Calculated properties

formula	system	functional	remark	IR intensity per cell with the field normal to the surface [km/mol]
α-cristobalite SiO2(101) surface with 4.9 single silanol groups per nm²	band of the bend of OH bonded to In and Si (one mode per cell) at the reacting site after the step O-H* + InMe3 → O-InMe2* + CH4, cell covering 1.6 square nanometres	r2SCAN+rVV10	not checked against measurements; the product may have lower forms	72
otherwise H-covered Si(001)-2×1	band of the twist of BH2 bonded to two Si (mixed with the wag of H bonded to B and Si; one mode per cell) at the reacting site after the step B2H6(g) → BH3* + BH3(g) (at the two atoms of one dimer (bare Si and bare Si)), 2.4 nm² cell	rev-vdW-DF2	not checked against measurements; the product may have lower forms	0.0